Computed values

Compound & Case & Functional & Remark & rms EPR linewidth ΔB$_{rms}$ (whole pattern, In, Ga and H hyperfine structure) [mT] & Overall ESR hyperfine broadening from In, Ga and H nuclei (standard deviation σ, single dominant nucleus excluded) [mT] & Spin participation ratio (as a fraction of a cell of about 170 atoms) \\
\hline
non-crystalline InGaZnO$_4$ & O vacancy holding two H (charge +1; as two H on metals; the missing O was bonded to 2 In, 1 Ga and 1 Zn; nearest metals Ga at 2.1 Å, In at 2.2 Å, Zn at 2.3 Å, In at 2.5 Å and Zn at 3.2 Å) & HSE06 on r²SCAN geometries & not checked against measurements; a learned potential made the glass; the structure isn't a minimum in HSE06; this form is never the stable one in HSE06 & 17.4 & 8.5 & 0.034 \\